Simulation summary

The cobalt interstitial (Co<sub>i</sub>) in 3C-CSi was studied in HSE06 (remark: a lower state may be missing; this method missed its lab check), where its lowest stable charge equals -1 e. Within HSE06 on r2SCAN geometries, an O atom (bonded to 2 In, 1 Ga and 1 Zn; 3.75 Å from the defect) at an O vacancy holding one H (charge +1; as H on metal; the missing O was bonded to 1 In and 3 Ga; nearest metals Ga at 2.0 Å, Ga at 2.3 Å, Ga at 2.4 Å, In at 2.5 Å and Ga at 3.7 Å) in amorphous InGaZnO4 (remark: such values missed their lab check; a learned potential made the glass; the sign means little, as η is near 1) is found to have a quadrupole coupling C_Q of ¹⁷O of 2.67 MHz. Within r2SCAN+rVV10, the reaction Ga(HCOO)* + 2 F* → Ga vacancy + GaF2(HCOO)(g) at a top Ga atom (originally bonded to 5 F) on 5-coordinated surface site of GaF<sub>3</sub> (01-12) (surface unit cell of 2.01 nm²) (remark: not checked against measurements) is found to have a desorption energy of the etch product of 5.43 eV. Pd on Ru's site in Ru (space group P63/mmc) was studied in LAK + defect scattering theory, where its residual resistivity in the dilute limit (averaged over directions) equals 2.38 μΩ cm per at.%. Within ωB97M-V/SMD//B3LYP-D4 with 12 explicit outer waters, aqueous I⁻ (singlet) is found to have a mean total intrinsic atomic orbital charge on the outer waters of -0.22 e. the elementary step CH<sub>3</sub>NH* → CH<sub>2</sub>NH* + H* at the Co/Si-terminated (100) surface of CoSi was studied in harmonic transition-state theory on r2SCAN+rVV10//rev-vdW-DF2 (remark: the same calculation in rev-vdW-DF2 missed its lab check on barriers; the slab's lower magnetic state isn't used), where its log10 of the forward rate constant in s⁻¹ (200 °C) equals 5.2, its log10 of the forward rate constant in s⁻¹ (300 °C) equals 6.5, its log10 of the forward rate constant in s⁻¹ (400 °C) equals 7.4 and its log10 of the backward rate constant in s⁻¹ (300 °C, per site at unit coverages) equals 8.3. Within PBE0-D3(BJ), gaseous [InMe2(OH)]2 is found to have a In-C distance (centre to ligand) of 2.145 Å, a In-O distance (centre to ligand) of 2.180 Å, an intrinsic atomic orbital charge on the central In of 1.10 e, a Bader charge on the central In of 1.46 e and a distance between the two central atoms of 3.351 Å. Within rev-vdW-DF2, the band of the symmetric N-H stretch of weakly hydrogen-bonded NH2 bonded to Si (the lower in wavenumber of 2 such; 4 modes per cell) at the reacting site before the step N-H* + HfCl4 → N-HfCl3* + HCl on α-cristobalite SiO<sub>2</sub>(101) surface with 4.9 NH<sub>2</sub>/nm² (1.6 nm² supercell) (remark: not checked against measurements; one of several forms of this termination) is found to have an infrared intensity (per cell, field normal to the surface) of 15 km/mol. Within r2SCAN+rVV10, bare Al(111) following bromine adsorption, 3.6 × 10¹⁴ cm⁻² Br added (surface unit cell of 0.83 nm²) (remark: from a provisional projection) is found to have a mean ICOHP of the intact back bonds to Al before the modification (surface Al bonded to 1 Br of the added atoms) of -1.97 eV and a mean ICOHP of the intact back bonds to Al after the modification (surface Al bonded to 1 Br of the added atoms) of -1.78 eV. the ligand-loss step on Al/Rh-terminated RhAl(110) (Rh(CH<sub>3</sub>CH(CH<sub>2</sub>)CH<sub>3</sub>)(CO)<sub>2</sub>* → Rh(CO)<sub>2</sub>* + CH<sub>3</sub>CH(CH<sub>2</sub>)CH<sub>3</sub>*) was studied in rev-vdW-DF2 (remark: this method puts whole depositions too far uphill), where its reaction energy (each species adsorbed separately) equals -0.25 eV. Within B2GP-PLYP-D3(BJ)//ωB97X-D3(BJ), the gas-phase dissociative electron attachment e⁻ + Hf(OMe)4(CO) → Hf(OMe)3(CO) + OCH3⁻ (remark: not checked against measurements) is found to have a thermochemical threshold energy at 0 K of 3.06 eV. Within r2SCAN+rVV10, adsorbed HCOOH on amorphous HfO<sub>2</sub> at an OH coverage of 6.7 groups per nm² (molecular adsorption, coverage 0.84 nm⁻²) (remark: one small patch, and a learned potential made the glass; at best metastable, as a reacted form is lower in r2SCAN+rVV10) is found to have a net Bader charge on the adsorbate of -0.05 e and a vacuum level shift on adsorption of -0.11 eV. The reaction O-H* + Ru(chd)(CO)3 → O-Ru(CO)3(chd·H)* (Ru(chd)(CO)3 = tricarbonyl(1,3-cyclohexadiene)ruthenium) on a-TiO<sub>2</sub> with an OH site density of 4.1 sites/nm² (1.46 nm² surface unit cell) was studied in r2SCAN+rVV10 (remark: this method missed its lab check on barriers; one patch of a glass that a learned potential made), where its activation barrier (from the adsorbed state) equals 0.92 eV and its transition-state energy (relative to the separated reactants) equals -0.01 eV. magnesium and niobium co-doped zinc blende GaN, 25 at.% Mg and 12.5 at.% Nb on the cation sublattice (0 GPa, Ga<sub>30</sub>Mg<sub>12</sub>Nb<sub>6</sub>N<sub>48</sub> quasirandom supercell, single configuration) was studied in PBEsol (remark: not checked against measurements), where its lattice constant a equals 4.593 Å. Within HSE06 on r2SCAN geometries, an O atom (bonded to 1 Ga and 3 Zn; 3.34 Å from the defect) at interstitial H (charge -1; as a hydroxyl; nearest metals Ga at 2.4 Å, Zn at 2.5 Å, Zn at 2.6 Å, Ga at 2.8 Å and Ga at 3.0 Å) in amorphous In-Ga-Zn oxide (In:Ga:Zn = 1:1:4) (remark: such values missed their lab check; a learned potential made the glass; it may ionize in a larger cell; metals trap two of the electrons, and in HSE06 such forms are almost never as stable as charge +1) is found to have a quadrupole coupling C_Q of ¹⁷O of -4.08 MHz. gaseous GeMeCl (name: chloro(methyl)germanium) was studied in r2SCAN-D4//ωB97X-D3(BJ) (remark: not checked against measurements), where its vertical ionization energy equals 8.95 eV, its adiabatic ionization energy equals 8.63 eV, its vertical electron affinity equals 0.94 eV, its adiabatic electron affinity equals 1.13 eV and its anion vertical detachment energy equals 1.26 eV. Within r2SCAN+rVV10, pseudomorphic platinum on aluminum (111) is found to have a biaxial misfit strain (positive if stretched) (against its own fcc (111)) of 1.6 %. the boron–strontium neutral-atom pair in isolation (lowest state identified, atoms colliding head-on, vs. initial relative kinetic energy) was studied in scalar-relativistic MP2 (remark: not checked against measurements), where its distance of closest approach (at 1 eV) equals 1.958 Å, its distance of closest approach (at 3 eV) equals 1.748 Å, its distance of closest approach (at 10 eV) equals 1.374 Å, its distance of closest approach (at 30 eV) equals 1.089 Å, its distance of closest approach (at 100 eV) equals 0.817 Å and its distance of closest approach (at 300 eV) equals 0.576 Å. Within PBEsol on HSE06 geometries, a hafnium monovacancy (V<sub>Hf</sub>) in zircon-type HfO<sub>4</sub>Si (charge +2, spin 1, about C2 symmetry, nucleus: Si with 4 O at 1.62 to 1.63 Å, 3.38 Å from the atom with the most spin) (remark: the state is in doubt; the isotropic part lacks core polarization) is found to have an isotropic ²⁹Si hyperfine coupling a of 2.26 MHz and an axial ²⁹Si hyperfine coupling b (A∥ = a + 2b) of -0.23 MHz. P on Se's site next to interstitial H in 2H-WSe2 (space group P63/mmc) (2H polytype, at the measured lattice, charge 0, C3v symmetry, local vibrational mode: the highest of 4, mainly a stretch of P-H) was studied in PBEsol, where its harmonic wavenumber equals 2302 cm-1. Within ωB97M-V/SMD//B3LYP-D4, the first intermediate in the aqueous cleavage of the Si-Ge bond of SiH2(GeH3)-GeH3 (a cluster model of SiGe) by F⁻ with NH4⁺ (3 further explicit waters, etchant at 1 mol/L, its parts already together, direct path with no adduct; at this point: with the bond broken and a new group on the center) is found to have a Si-Ge Wiberg bond order (bond to the leaving group) of 0.07, an intrinsic atomic orbital charge on the central Si of 0.87 e, an intrinsic atomic orbital charge on the leaving Ge of -0.33 e and a Si-F Wiberg bond order (new bond) of 0.53. orthorhombic Ag<sub>2</sub>Sr (space group #74) (structure optimized with r2SCAN, axes chosen so that c > b > a) was studied in LAK, where its mean Fermi velocity equals 7.80 ×10⁵ m/s. the CN–NiSi(010) adsorption system (nickel/silicon surface termination, Miller indices in the b < a < c setting) was studied in rev-vdW-DF2, where its shortest bond from adsorbate C to surface Ni equals 1.82 Å, its shortest bond from adsorbate N to surface Si equals 1.83 Å and its C-N bond length within the adsorbate equals 1.21 Å. a free-standing (101) film of 5 cation layers cut from monoclinic (P21/c) Hf0.5Zr0.5O2 (Hf and Zr in alternate planes, bare) was studied in r2SCAN+rVV10 (remark: the same calculation in HSE06 missed its lab check; the k-mesh can miss a band edge), where its ionisation energy (from the bulk band edge, face with the higher vacuum level) equals 7.30 eV and its ionisation energy (from the bulk band edge, face with the lower vacuum level) equals 6.60 eV. Within RPBE, the CsCl-type RuAl(110) / about 10 Å of melt-quenched Ti3SiN4 / CsCl-type RuAl(110) junction (small samples, N = 3, lowest-energy one taken, film stack named from the bottom layer upward, close-packed directions parallel) (remark: the same calculation in r2SCAN missed its lab check; a learned potential made the glass) is found to have a rigid work of separation (at the weakest rigid cut) of 3.44 J/m², a relaxed work of separation (at the weakest rigid cut) of 2.35 J/m², a rigid work of separation (between the lower RuAl and the Ti3SiN4) of 3.44 J/m² and a rigid work of separation (between the Ti3SiN4 and the upper RuAl) of 3.63 J/m². an O vacancy in a stack of orthorhombic Hf0.5Zr0.5O2 between W(001) electrodes (in Hf<sub>0.5</sub>Zr<sub>0.5</sub>O<sub>2</sub> (orthorhombic), d = 4.1 Å from the outer electrode plane at interface 1, bonded neighbors 1 Hf + 2 Zr, 7.5x10^13 cm^-2) was studied in LAK (remark: one site in one model), where its number of Bader electrons that the electrode gains from the defect equals -0.01. Within optB88-vdW//r2SCAN+rVV10, tetrakis(dimethylamido)hafnium adsorbed on a full inhibitor layer of pyridine (bound by pyridine → C5H4N* + H*; 3.8 per nm²) on clean (001) surface of C54-TiSi<sub>2</sub> (1.57 nm² surface unit cell) (remark: not checked against measurements; the slab has a lower form) is found to have a molecular adsorption energy (negative if bound) of -0.93 eV. Within rev-vdW-DF2, the reaction cyclo[C(CH2CH3)(SiCl)CHCHCHCH]* → cyclo[C(CH2CH3)(Si)CHCHCHCH]* + Cl* on Si-terminated IrSi(011) (axes b < a < c) (remark: this method missed its lab check; the saddle has no imaginary mode on a rigid slab) is found to have an activation barrier from the adsorbed reactant of 0.26 eV. Within RPBE//rev-vdW-DF2, Ir–ring bond cleavage in adsorbed Ir(cyclo[CH<sub>2</sub>CHCHCHCHCH]) on Ir(211), giving Ir* and cyclo[CH<sub>2</sub>CHCHCHCHCH]* (remark: a lower path, on which other bonds change too, may exist) is found to have an activation barrier from the adsorbed reactant of 1.07 eV. Within ωB97M-V//ωB97X-D3(BJ), the gas-phase dissociative electron attachment e⁻ + Si(OH)(OEt)2 → Si(OH)(OEt) + OEt⁻ (remark: not checked against measurements) is found to have a thermochemical threshold energy at 0 K of 1.04 eV. the gas-phase oxidative addition Ir(EtCp)(CO) + H2 → IrH2(EtCp)(CO) was studied in ωB97M-V//ωB97X-D3(BJ) (remark: this method missed its lab check on transition metals' reaction enthalpies; strong spin-orbit coupling is left out), where its reaction enthalpy at 298 K equals -249.2 kJ/mol, its Gibbs energy of reaction at 100 °C and 1 bar equals -197.1 kJ/mol, its Gibbs energy of reaction at 200 °C and 1 bar equals -182.8 kJ/mol, its Gibbs energy of reaction at 300 °C and 1 bar equals -168.3 kJ/mol and its Gibbs energy of reaction at 400 °C and 1 bar equals -153.7 kJ/mol. Within r2SCAN+rVV10, the reaction HF(g) → HF(surface, split or whole) on surface formed by adsorbing HF on bare GaAs(110) at an areal density of 6.7 nm⁻² (surface unit cell of 1.35 nm²) (remark: this method missed its lab check on metals) is found to have a mean reaction energy (from zero up to this coverage) of -0.92 eV and a mean reaction energy (from 4.4 per nm² up to this coverage) of -0.52 eV.